compound	symmetry	case	method	remark	result
the gas-phase reaction Zr(NMe2)3(OEt) → Zr(NMe2)2(OEt) + NMe2	-	-	a collision-limit estimate on r²SCAN-D4//PBE0-D3(BJ)	not checked against measurements	upper-limit estimate of log10(k∞ / s⁻¹) at T = 200 °C -18.1; upper-limit estimate of log10(k∞ / s⁻¹) at T = 300 °C -11.6; upper-limit estimate of log10(k∞ / s⁻¹) at T = 400 °C -7.0
corundum-type gallium oxide	-	lanthanum substitutional on gallium	r²SCAN with HSE06 band edges + a polaron self-interaction correction	less sure for a partly filled d or f shell; the host's gap may be too narrow	transition level ε(0/1+) measured from the VBM 1.08 eV; transition level ε(0/1+) measured down from the CBM 3.56 eV
Ni on Ag(111) in pseudomorphic registry	-	-	RPBE	the same calculation in r2SCAN+rVV10 missed its lab check on wetting	film growth energy per atom for ML 1 with unstrained bulk metal as the reference (negative sign = wetting) 1.12 eV; energy change per atom on transferring metal from its unstrained bulk to monolayer 2 0.29 eV; energy change per atom on transferring metal from its unstrained bulk to monolayer 3 0.47 eV; Δγ for the first monolayer, bulk-metal reference 2.33 J/m^2; per-atom atomization energy of the first adsorbed monolayer, to free atoms and the bare substrate 3.01 eV; E_buried − E_overlayer per film atom, for the first monolayer under the top substrate layer -0.43 eV
amorphous Si3N4 with F and NH surface densities of 4.3 and 4.3 nm⁻², respectively	-	etch step (*N)3SiF + CHF3(g) → (*N)2SiF2 + *N(CHF2) (CHF3 breaking the Si-N back bond), fourfold-coordinated Si, initially 1.58 Å from F and 1.73/1.77/1.80 Å from its N neighbors, 1.73 Å bond dissociates, 1.16 nm² simulation cell	r²SCAN+rVV10	its edge-sharing tetrahedra may be unusually reactive; one patch of a glass that a learned potential made; one site of one small amorphous model; the surface is metastable, as it has a lower form	ZPE(product) − ZPE(separated reactants) 0.04 eV
unsupported (011) nanosheet comprising 8 cationic layers of orthorhombic Pca21-HfO2	-	polar direction c, strained +1.5% along both in-plane directions, no surface passivation	r²SCAN+rVV10	this method missed its lab check; it may have no barrier to the lower form; only metastable	relative change in interlayer spacing from the bulk value for cation layers 1 and 2 (layer 1 at the positive face of the polarisation) -26.5 %; relative change in interlayer spacing from the bulk value for cation layers 2 and 3 (layer 1 at the positive face of the polarisation) 16.7 %; relative change in interlayer spacing from the bulk value for cation layers 3 and 4 (layer 1 at the positive face of the polarisation) -6.3 %; relative change in interlayer spacing from the bulk value for cation layers 4 and 5 (layer 1 at the positive face of the polarisation) 15.9 %; relative change in interlayer spacing from the bulk value for cation layers 5 and 6 (layer 1 at the positive face of the polarisation) -17.4 %; relative change in interlayer spacing from the bulk value for cation layers 6 and 7 (layer 1 at the positive face of the polarisation) 17.4 %
amorphous InGaZnO4 (a-InGaZnO4)	-	O atom (bonded to 1 In, 1 Ga and 2 Zn; 3.51 Å from the defect) at interstitial H (charge -1; as a hydroxyl; nearest metals Zn at 2.2 Å, Zn at 2.3 Å, Ga at 2.4 Å, In at 2.7 Å and In at 3.0 Å)	HSE06 on r²SCAN geometries	such values missed their lab check; a learned potential made the glass; it may ionize in a larger cell; metals trap two of the electrons, and in HSE06 such forms are almost never as stable as charge +1; includes a lasting rearrangement of the glass	nuclear quadrupole coupling constant C_Q of ¹⁷O 2.86 MHz
aluminum	Fm-3m, No. 225	cleavage through a sheet of Sc on Al sites in the (111) plane, 3.63 Sc atoms/nm² (1 per 4 primitive surface cells), charge-neutral supercell, cleaved between atomic layers 2.30 Å apart	PBEsol on rescaled r²SCAN geometries	not checked against measurements	relaxed work of separation W_sep (both surfaces combined) 2.06 J/m^2
IrSi(011) surface reaction SiH2OC(CH3)(CHC(CH3)(O)) → SiHOC(CH3)(CHC(CH3)(O)) + H (all species adsorbed, Si termination, axes b < a < c)	-	-	harmonic transition-state theory on RPBE//rev-vdW-DF2	-	log₁₀ of the forward rate constant kf (s⁻¹) at 200 °C 11.9; log₁₀ of the forward rate constant kf (s⁻¹) at 300 °C 12.1; log₁₀ of the forward rate constant kf (s⁻¹) at 400 °C 12.3; log10 of the backward rate constant in site⁻¹ s⁻¹ at 300 °C and unit coverages 10.1
the reaction CH3C(O)NCH* + O* → CH3C(O)NC* + OH* on Cu(111)	-	-	harmonic transition-state theory on r²SCAN+rVV10//rev-vdW-DF2	the same calculation in rev-vdW-DF2 missed its lab check on barriers	log₁₀(k1/s⁻¹), forward step, per site with θ = 1 for each adsorbed reactant, T = 200 °C 4.8; log₁₀(k1/s⁻¹), forward step, per site with θ = 1 for each adsorbed reactant, T = 300 °C 6.4; log₁₀(k1/s⁻¹), forward step, per site with θ = 1 for each adsorbed reactant, T = 400 °C 7.6; log10 of the backward rate constant in site⁻¹ s⁻¹ at 300 °C and unit coverages 1.1
In-Ga-Zn oxide (amorphous, 3:1:1 metal atomic ratio)	-	O atom (bonded to 3 In and 1 Zn; 3.58 Å from the defect) at interstitial H (charge -1; as a hydroxyl; nearest metals Zn at 2.5 Å, Ga at 2.5 Å, Zn at 2.5 Å, In at 2.6 Å and In at 2.8 Å)	LAK on r²SCAN geometries	such values missed their lab check; a learned potential made the glass; it may ionize in a larger cell; metals trap two of the electrons, and in HSE06 such forms are almost never as stable as charge +1; includes a lasting rearrangement of the glass; the sign means little, as η is near 1	nuclear quadrupole coupling constant C_Q of ¹⁷O -2.28 MHz
amorphous Al2O3 surface with an OH density of 7.2 nm⁻²	-	reaction O-H* + AlMe2(OiPr) → O-AlMe(OiPr)* + CH4 (AlMe2(OiPr) = isopropoxodimethylaluminium) at a full inhibitor layer of acetylacetone (enol) (bound by Hacac + OH* → C5H7O2* + H2O; 3.6 per nm²), 1.11 nm² supercell, gas pressure 10 Pa	transition-state theory on HSE06-D3(BJ)//r²SCAN+rVV10	not checked against measurements; one patch of a glass that a learned potential made; the slab has a lower form; with estimated vibrations	common logarithm of the net per-site reaction rate in s⁻¹ at 150 °C, competition from other reactions ignored -7.3; common logarithm of the net per-site reaction rate in s⁻¹ at 250 °C, competition from other reactions ignored -5.8; common logarithm of the net per-site reaction rate in s⁻¹ at 350 °C, competition from other reactions ignored -5.5
product complex for WCl5 + Si(NH2)4 → W(NH2)Cl4 + SiCl(NH2)3 in the gas phase	-	doublet; second reactant: a molecular model of an amino group; surface modeled: silicon nitride	r²SCAN-D4//ωB97X-D3(BJ)	not checked against measurements; strong spin-orbit coupling is left out	ΔH_298 with respect to the isolated reactants -137.0 kJ mol⁻¹